RhSnAs [P21/c]
functional: r²SCAN
mean Bader basin volume (Rh): 18.6 Å³
mean Bader basin volume (Sn): 21.3 Å³
mean Bader basin volume (As): 20.2 Å³

orthorhombic Cs2PdPo2 [Immm]
functional: r2SCAN+rVV10
mean Bader basin volume (Cs): 40.3 Å³
mean Bader basin volume (Pd): 26.9 Å³
mean Bader basin volume (Po): 46.9 Å³

monoclinic TlNiO3 [P2_1/c]
functional: r2SCAN+U
mean Bader basin volume (Tl): 14.4 Å³
mean Bader basin volume (Ni): 7.5 Å³
mean Bader basin volume (O): 10.6 Å³

monoclinic Mn5Al [C2/m]
functional: r²SCAN
mean Bader basin volume (Mn): 14.6 Å³
mean Bader basin volume (Al): 13.3 Å³

orthorhombic HfZrPdCu [Amm2]
functional: r²SCAN
mean Bader basin volume (Hf): 15.3 Å³
mean Bader basin volume (Zr): 15.3 Å³
mean Bader basin volume (Pd): 22.7 Å³
mean Bader basin volume (Cu): 18.9 Å³

triclinic BaAsSe2F [P-1]
functional: r2SCAN+rVV10
mean Bader basin volume (Ba): 24.3 Å³
mean Bader basin volume (As): 24.4 Å³
mean Bader basin volume (Se): 33.4 Å³
mean Bader basin volume (F): 14.4 Å³

MgIrSn4 [I4/mcm]
functional: r²SCAN
mean Bader basin volume (Mg): 6.5 Å³
mean Bader basin volume (Ir): 24.9 Å³
mean Bader basin volume (Sn): 25.7 Å³

tetragonal La2Cu2In [P4/mbm]
functional: r²SCAN
mean Bader basin volume (La): 23.7 Å³
mean Bader basin volume (Cu): 21.3 Å³
mean Bader basin volume (In): 31.4 Å³